Simulation summary

Formula, System, Functional, Remark, "Log10 of the net rate per site in s⁻¹, ignoring competing reactions (150 °C)", "Log10 of the net rate per site in s⁻¹, ignoring competing reactions (250 °C)", "Log10 of the net rate per site in s⁻¹, ignoring competing reactions (350 °C)"
a-Al2O3 (7.2 OH/nm²), "reaction Mo(CO)6 → Mo(CO)5* + CO at a full inhibitor layer of pivalic acid (bound by tBuCOOH + OH* → C5H9O2* + H2O; 3.6 per nm²), lateral cell area 1.11 nm², under 10 Pa of gas", transition-state theory on optB88-vdW//r²SCAN+rVV10, "not checked against measurements; from a constrained structure, not a true saddle; one patch of a glass that a learned potential made; the final products' energy is unknown; the slab has a lower form; with estimated vibrations", -67.3, -54.5, -45.8
amorphous SiO2 with 4.1 OH per nm², "reaction O-[C3H9Si]* + Ru(EtCp)2 → O-Ru(EtCp)* + [C3H9Si]EtCp (Ru(EtCp)2 = bis(ethylcyclopentadienyl)ruthenium) at a full inhibitor layer of (diethylamino)trimethylsilane (bound by SiMe3(NEt2) + H* → SiC3H9* + C4H11N; 2.8 per nm²), 1.45 nm² cell, gas at 10 Pa", transition-state theory on rev-vdW-DF2//r²SCAN+rVV10, "not checked against measurements; a structure isn't fully relaxed; from a constrained structure, not a true saddle; one patch of a glass that a learned potential made; the final products' energy is unknown; the slab has a lower form; with estimated vibrations", -31.8, -26.4, -22.7